Computed values

Nb1 Ni2 Zn3 (space group P4/mmm) by PET-OMat-S (machine-learned potential) (remark: without LO-TO splitting) -> highest zone-center phonon 239 cm-1
LiIrTe2 (space group P-3m1), +4.5% shear strain between [11-20] and [1-100] by r2SCAN (remark: without LO-TO splitting) -> highest zone-center phonon 254 cm-1
Hf2 S4 Te2 Zr1 (space group P3m1) by rVV10 (remark: without LO-TO splitting) -> highest zone-center phonon 300 cm-1
Ga2 Y1 Zn2 (space group I4/mmm) by SevenNet-l3i5 (machine-learned potential) (remark: without LO-TO splitting) -> highest zone-center phonon 238 cm-1
Ga5As4Sb (space group R3m), on the lattice of In5As4Sb by GFN1-xTB (tight binding) (remark: without LO-TO splitting) -> highest zone-center phonon 189 cm-1
ordered Sn0.25Si0.375Ge0.375 (space group Pm), ε_[001] = -1%, uniaxial by r2SCAN (remark: without LO-TO splitting) -> highest zone-center phonon 398 cm-1
Cl6 Mg1 Mo1 (space group R-3) by r2SCAN (remark: without LO-TO splitting) -> highest zone-center phonon 343 cm-1
Cd2 S2 Se3 Zn3 (space group R3m) by Stillinger-Weber (force field) (remark: without LO-TO splitting) -> highest zone-center phonon 428 cm-1
L12 TiCo3, (001)-plane biaxial strain: -0.75% by MACE-MPA-0 (machine-learned potential) (remark: without LO-TO splitting) -> highest zone-center phonon 286 cm-1
Cl1 H1 S1 Sr1 (space group P6_3mc) by PBEsol (remark: without LO-TO splitting) -> highest zone-center phonon 2632 cm-1
calcium trisulfide (CaS3) (space group Aea2), (001)-plane biaxial strain: -1.5% by PBEsol (remark: without LO-TO splitting) -> highest zone-center phonon 479 cm-1
ordered Al1.5In0.5S3 (space group R3), cell parameters taken from Sc3InS6 by r2SCAN (remark: without LO-TO splitting) -> highest zone-center phonon 316 cm-1